When the elementary step H₂* → 2H* on Ru(0001) in the presence of 3.9 C₂H₅* per nm² (periodic surface cell of 1.02 square nanometres) is calculated with RPBE//rev-vdW-DF2 (remark: not checked against measurements; an adsorbed state may be short-lived), the energy of reaction with all species adsorbed separately is -0.62 eV.
We ran rev-vdW-DF2 on the reaction hfac* → CF3CCHC(CF3)O* + O* on Al-terminated θ-CuAl2(001) (hfac: hexafluoroacetylacetonate) (remark: not checked against measurements; the surface itself rearranges) and found that its energy of reaction with all species adsorbed separately is -1.23 eV.
When the reaction Hf(N(CH3)2)(NH3)* → Hf(HN(CH3)2)(NH2)* on Hf/N-terminated HfN(100) is calculated with RPBE//rev-vdW-DF2 (remark: this method puts whole depositions too far uphill; the program warned about an electronic state), the energy of reaction with all species adsorbed separately is -0.35 eV.
We ran rev-vdW-DF2//r2SCAN+rVV10 on the reaction O-H* + Hf(NEtMe)4 → O-Hf(NEtMe)3* + HNEtMe (Hf(NEtMe)4 = tetrakis(ethylmethylamido)hafnium) on amorphous WO₃ surface bearing 4.1 OH groups per square nanometer, a model of the native oxide on W metal (1.46 nm² periodic slab model) (remark: not checked against measurements; one patch of a glass that a learned potential made) and found that its final-state energy with products adsorbed, relative to reactants at infinite separation is -2.29 eV, its reaction energy from the separated reactants to the separated products is -1.45 eV, its ΔEr for non-interacting reactants going to non-interacting products, with the surface annealed is -1.91 eV and its by-product desorption energy is 0.84 eV.
We ran ωB97M-V//r2SCAN+rVV10 on the reaction Cl* + SiMe3(NMe2) → NMe2* + SiMe3Cl (SiMe3(NMe2) = (dimethylamino)trimethylsilane) on β-Si3N4(0001) with 6.0 Cl and 6.0 NH per nm² (1.50 nm² cell) (remark: not checked against measurements) and found that its final-state energy with products adsorbed, relative to reactants at infinite separation is -0.65 eV, its reaction energy from the separated reactants to the separated products is -0.29 eV and its by-product desorption energy is 0.36 eV.
We ran r2SCAN+rVV10//rev-vdW-DF2 on the reaction SiH2Cl2* → SiHCl2* + H* on Si-terminated NbSi2(10-12) (remark: not checked against measurements) and found that its energy of reaction with all species adsorbed separately is -0.52 eV.
When the reaction Cl* + H* → HCl(g) (recombinative desorption; both atoms leave one Ge atom) with both atoms from the first of two neighbouring top atoms that aren't dimerised (GeH-Cl and GeH-H) on otherwise hydrogen-terminated Si(001) 2x1 surface (2.36 nm² simulation cell) is calculated with RPBE//r2SCAN+rVV10 (remark: not checked against measurements), the net reaction energy to the desorbed, separated products is 0.84 eV, the reaction energy with products still adsorbed is 0.86 eV and the product desorption energy is -0.02 eV.
We ran optB88-vdW//rev-vdW-DF2 on SiH₃CH₃* dissociation to CH₃* + SiH₃* on Si-terminated TiSi₂ (C54) (111) (remark: not checked against measurements) and found that its energy of reaction with all species adsorbed separately is 0.14 eV.
When the etch step (*O)3SiF + HF(g) + HF(g) → (*O)2SiF2 + *OH + HF(g) (HF breaking the Si-O back bond, with a second HF as the proton's relay) on amorphous SiO₂ with a free OH density of 1.4 nm⁻² (at the Si atom initially bonded to one F (1.58 Å) and three O (1.63, 1.63, 1.65 Å), 1.65 Å bond cleaved, 1.45 nm² surface cell) is calculated with HSE06-D3(BJ)//r2SCAN+rVV10 (remark: not checked against measurements; one patch of a glass that a learned potential made; one site of one small amorphous model; other bonds change too; the surface is metastable, as it has a lower form), the reaction energy from separated reactants to separated products is -2.00 eV, the reaction energy from separated reactants to adsorbed products is -2.44 eV and the desorption energy of the gas-phase product is 0.44 eV.
We ran rev-vdW-DF2 on MoO₂Cl₂* + B* -> MoO₂Cl* + BCl* on Mo (111) (remark: this method puts whole depositions too far uphill) and found that its energy of reaction with all species adsorbed separately is 0.13 eV.
When the reaction O-H* + Ru(tmm)(CO)3 → O-Ru(CO)3(tmm·H)* (Ru(tmm)(CO)3 = tricarbonyl(trimethylenemethane)ruthenium) at a full inhibitor layer of acetylacetone (enol) (bound by Hacac + OH* → C5H7O2* + H2O; 3.6 per nm²) on OH-terminated amorphous Al₂O₃ (7.2 OH nm⁻²) (1.11 nm² periodic slab model) is calculated with optB88-vdW//r2SCAN+rVV10 (remark: not checked against measurements; a surface atom is drawn up, over an unknown barrier; one patch of a glass that a learned potential made; the slab has a lower form), the final-state energy with products adsorbed, relative to reactants at infinite separation is 1.24 eV.
When the bond scission of adsorbed SiCl(CH₃)₂ that gives Si(CH₃)₂* and Cl* on iridium (111) is calculated with RPBE//rev-vdW-DF2 (remark: not checked against measurements), the energy of reaction with all species adsorbed separately is 0.00 eV.
We ran RPBE//rev-vdW-DF2 on the reaction Ti(HI)(NH)I2* → Ti(NH)I2* + HI* on N/Ti-terminated TiN(100) (remark: this method puts whole depositions too far uphill) and found that its energy of reaction with all species adsorbed separately is -0.18 eV.
When the reaction Cl* + H* → HCl(g) (recombinative desorption) at the two atoms of one dimer (Ge-Cl and Ge-H) on H-terminated Ge₀.₈₇₅Sn₀.₁₂₅(001)-(2×1) apart from the reaction site, pseudomorphically strained to Ge (−1.9%) (2.56 nm² simulation cell) is calculated with r2SCAN+rVV10 (remark: not checked against measurements; one random arrangement of the alloy), the net reaction energy to the desorbed, separated products is 1.96 eV, the reaction energy with products still adsorbed is 1.75 eV and the product desorption energy is 0.22 eV.
When the reaction O-H* + MoCp2H2 → O-MoH2(C5H5)* + CpH (MoCp2H2 = bis(cyclopentadienyl)dihydridomolybdenum) on hydroxylated monoclinic ZrO2(-111), with 4.5 bridging OH per nm² (1.33 nm² cell) is calculated with HSE06-D3(BJ)//r2SCAN+rVV10 (remark: not checked against measurements), the final-state energy with products adsorbed, relative to reactants at infinite separation is -0.21 eV, the reaction energy from the separated reactants to the separated products is -0.04 eV and the by-product desorption energy is 0.18 eV.
When the reaction HfCp(OMe)3 → C8H13HfO3* + H* (by C-H scission; HfCp(OMe)3 = (cyclopentadienyl)trimethoxohafnium) at a full inhibitor layer of acetylacetone (enol) (bound by Hacac → C5H7O2* + ½ H2; 2.7 per nm²), less one molecule per cell, on clean (110) surface of tungsten (1.48 nm² periodic slab model) is calculated with rev-vdW-DF2//r2SCAN+rVV10 (remark: not checked against measurements; other bonds change too), the final-state energy with products adsorbed, relative to reactants at infinite separation is -2.73 eV.
When the reaction N-H* + N-AlCl2* → (N)2AlCl* + HCl (later ligand exchange; following N-H* + AlCl3 → N-AlCl2* + HCl; the grafted Al is bonded to one N and two NH2 of the surface) on AlN(101̄0) with Al-NH₂ and N-H surface groups, one on each top Al and N atom (0.93 nm² simulation cell) is calculated with HSE06-D3(BJ)//r2SCAN+rVV10 (remark: not checked against measurements), the reaction energy to separated products at the most favourable site found is 2.72 eV.
When the reaction Al(CH3CH(CH2)CH3)(N(CH3)2)* → Al(CH3CH(CH2)CH3)* + N(CH3)2* on Al-terminated γ-TiAl(110) is calculated with RPBE//rev-vdW-DF2 (remark: this method puts whole depositions too far uphill), the energy of reaction with all species adsorbed separately is 0.16 eV.
We ran r2SCAN+rVV10//rev-vdW-DF2 on the reaction SiH4* + Cl* → SiH3* + HCl* on Si-terminated tetragonal MoSi2(112) (remark: not checked against measurements) and found that its energy of reaction with all species adsorbed separately is 0.69 eV.
We ran HSE06-D3(BJ)//r2SCAN+rVV10 on the reaction Cl* + H* → HCl(g) (recombinative desorption) at neighbouring atoms of two dimers in one row (Si-Cl and Si-H) on otherwise hydrogen-terminated silicon (001)-2×1 surface in which the first atom shares its dimer with one gallium atom (no Ga–H bond, A = 2.36 nm²) (remark: not checked against measurements) and found that its net reaction energy to the desorbed, separated products is 3.09 eV, its reaction energy with products still adsorbed is 2.79 eV and its product desorption energy is 0.30 eV.
When the reaction cyclo[CH(SiH)CHCHCHCH]* → cyclo[CH(Si)CHCHCHCH]* + H* on Co/Si-terminated CoSi2(110) is calculated with optB88-vdW//rev-vdW-DF2 (remark: not checked against measurements), the energy of reaction with all species adsorbed separately is 0.05 eV.
We ran HSE06-D3(BJ)//r2SCAN+rVV10 with a ωB97M-V cluster correction on the etch step F2(g) → F (on the site's neighbour H) + F (on the site's own Si), with the surface's Si-H parted, which frees HF (the first reaction of F2 near the Si-C back bond of (*C)3SiH) on 4H-SiC(0001):H (1 H per top Si) (lateral cell size: 0.98 nm²) (remark: not checked against measurements; on the hexagonally stacked one of this polytype's two terraces) and found that its energy of reaction (infinitely separated reactants to product) is -7.31 eV.
When COOH* dissociation to CO* + OH* on Si-terminated WSi₂(112) (tetragonal phase) is calculated with optB88-vdW//rev-vdW-DF2 (remark: not checked against measurements), the energy of reaction with all species adsorbed separately is -0.88 eV.
When the reaction Si-CH3 + H2 → Si-H + CH4 of one molecule with one Si-CH3 bond in organosilicate glass (SiCOH) with two methyl groups to three Si (modelled as Si27C18O45H54) (at one 1.84 Å bond picked for a low transition state, with the attacked Si bonded to 3 O and 1 C, and the leaving C to 3 H and 1 Si at angles of 110°, 111° and 112° to the bond) is calculated with r2SCAN on r2SCAN+rVV10 geometries (remark: the same calculation in r2SCAN+rVV10 missed its lab check on reaction energies; the glass is a bond-switching model), the energy of reaction (referenced to the free gas and pristine glass, with the byproduct desorbed to the gas phase, negative when favorable) is -0.11 eV.